Calculated properties

The (100) surface of ZrO2 [P42/nmc] (10.8 Å film) was studied in GGA-PBEsol, where its mean nearest-neighbour distance equals 2.026 Å, its slab thickness between the outermost nuclei equals 9.389 Å and its minimum interatomic distance equals 1.993 Å.
Within r²SCAN, the (001) surface of NaReO4 [I41/a] (5.8 Å film) is found to have a mean nearest-neighbour distance of 1.856 Å, a slab thickness between the outermost nuclei of 4.900 Å and a minimum interatomic distance of 1.729 Å.
The (11-20) surface plane of trigonal Si<sub>2</sub>CGe [P3m1] (film thickness 6.8 Å) was studied in GGA-PBEsol, where its mean nearest-neighbour distance equals 1.996 Å, its slab thickness between the outermost nuclei equals 6.788 Å and its minimum interatomic distance equals 1.825 Å.
A sheet of Bi3SbTe6 [Cm] (3 layers) was studied in r2SCAN+D3(BJ), where its mean nearest-neighbour distance equals 3.056 Å, its vertical distance between the top and bottom atoms equals 28.37 Å and its average interlayer spacing equals 10.44 Å.
Within GGA-PBEsol, the (11-20) surface plane of hexagonal MoIr [P-6m2] (film thickness 5.5 Å) is found to have a mean nearest-neighbour distance of 2.589 Å, a slab thickness between the outermost nuclei of 3.799 Å and a minimum interatomic distance of 2.584 Å.
The (11-20) surface plane of rhombohedral ZnZrO<sub>3</sub> [R3c] (film thickness 7.9 Å) was studied in GGA-PBEsol, where its mean nearest-neighbour distance equals 1.970 Å, its slab thickness between the outermost nuclei equals 7.367 Å and its minimum interatomic distance equals 1.855 Å.
Within GGA-PBE, the (010) surface of Nb3CN2 [Immm] (8.9 Å film) is found to have a mean nearest-neighbour distance of 2.160 Å, a slab thickness between the outermost nuclei of 7.020 Å and a minimum interatomic distance of 2.102 Å.
Within GGA-PBEsol, the (110) surface plane of tetragonal ordered Mg<sub>0.5</sub>Cd<sub>0.5</sub>S [P4/mmm] (film thickness 15.9 Å) is found to have a mean nearest-neighbour distance of 2.611 Å, a slab thickness between the outermost nuclei of 13.60 Å and a minimum interatomic distance of 2.499 Å.
Within GGA-PBE, a (100)-oriented slab of AlSb (≈14 Å thick, Sb → As substitution at the outermost Sb sites) is found to have a mean nearest-neighbour distance of 2.709 Å, a vertical distance between the top and bottom atoms of 10.19 Å and a nearest-neighbour separation between a substitutional atom and the host film of 2.639 Å.
Within GGA-PBE, the (100) surface of GaAlAs2 [Pmn21] (8.1 Å film) is found to have a mean nearest-neighbour distance of 2.457 Å, a slab thickness between the outermost nuclei of 6.532 Å and a minimum interatomic distance of 2.434 Å.
The (010) surface plane of orthorhombic TaWSi<sub>4</sub> [Cmmm] (film thickness 8.0 Å) was studied in GGA-PBEsol, where its mean nearest-neighbour distance equals 2.535 Å, its slab thickness between the outermost nuclei equals 6.404 Å and its minimum interatomic distance equals 2.514 Å.
The (010) surface plane of monoclinic NbVO<sub>5</sub> [Cm] (film thickness 7.5 Å) was studied in GGA-PBE, where its mean nearest-neighbour distance equals 1.735 Å, its slab thickness between the outermost nuclei equals 6.308 Å and its minimum interatomic distance equals 1.606 Å.
The (11-20) surface plane of rhombohedral CuAgBr<sub>2</sub> [R3m] (film thickness 4.1 Å) was studied in GGA-PBEsol, where its mean nearest-neighbour distance equals 2.406 Å, its slab thickness between the outermost nuclei equals 2.693 Å and its minimum interatomic distance equals 2.345 Å.
Within GGA-PBE, the (101) surface plane of phi-AgIn<sub>2</sub> (film thickness 8.9 Å) is found to have a mean nearest-neighbour distance of 2.915 Å, a slab thickness between the outermost nuclei of 7.578 Å and a minimum interatomic distance of 2.854 Å.
A (111)-oriented slab of Ni<sub>3</sub>Fe (≈10 Å thick, Ni → Pd substitution at the outermost Ni sites) was studied in GGA-PBE, where its mean nearest-neighbour distance equals 2.481 Å, its vertical distance between the top and bottom atoms equals 8.624 Å and its nearest-neighbour separation between a substitutional atom and the host film equals 2.523 Å.
Within GGA-PBE, the (001) surface plane of rock-salt InN [Fm-3m] (film thickness 14.1 Å) is found to have a mean nearest-neighbour distance of 2.334 Å, a slab thickness between the outermost nuclei of 11.72 Å and a minimum interatomic distance of 2.326 Å.
A 2D slab of monoclinic Ta<sub>2</sub>PdS<sub>6</sub> [C2/m] (layer count 2) was studied in PBE+D3(BJ), where its mean nearest-neighbour distance equals 2.407 Å, its vertical distance between the top and bottom atoms equals 9.401 Å and its average interlayer spacing equals 5.740 Å.
A (001)-oriented slab of Al<sub>2</sub>Cu (around 13 Å thick, {111} surface in the parent cubic setting, substitutional Rh on the outermost Cu sites) was studied in GGA-PBEsol, where its mean nearest-neighbour distance equals 2.549 Å, its vertical distance between the top and bottom atoms equals 11.22 Å and its nearest-neighbour separation between a substitutional atom and the host film equals 2.482 Å.
The (010) surface of Ti2SiGe [C2/m] (7.3 Å film) was studied in GGA-PBEsol, where its mean nearest-neighbour distance equals 2.613 Å, its slab thickness between the outermost nuclei equals 5.610 Å and its minimum interatomic distance equals 2.562 Å.
Within LDA, the (11-20) surface of VTiCN [R3m] (4.4 Å film) is found to have a mean nearest-neighbour distance of 1.972 Å, a slab thickness between the outermost nuclei of 3.028 Å and a minimum interatomic distance of 1.913 Å.
A (11-20)-oriented slab of NbN (≈9 Å thick, Nb → Ga substitution at the outermost Nb sites) was studied in LDA, where its mean nearest-neighbour distance equals 2.091 Å, its vertical distance between the top and bottom atoms equals 7.864 Å and its nearest-neighbour separation between a substitutional atom and the host film equals 2.045 Å.
Within GGA-PBE, the (11-20) surface of AgAl [P-6m2] (4.4 Å film) is found to have a mean nearest-neighbour distance of 2.661 Å, a slab thickness between the outermost nuclei of 2.873 Å and a minimum interatomic distance of 2.657 Å.
Within r²SCAN, the (001) surface plane of galena (PbS) (film thickness 6.0 Å) is found to have a mean nearest-neighbour distance of 2.657 Å, a slab thickness between the outermost nuclei of 2.854 Å and a minimum interatomic distance of 2.657 Å.
Within GGA-PBE, the (001) surface plane of orthorhombic MnP (film thickness 11.7 Å) is found to have a mean nearest-neighbour distance of 2.277 Å, a slab thickness between the outermost nuclei of 10.96 Å and a minimum interatomic distance of 2.256 Å.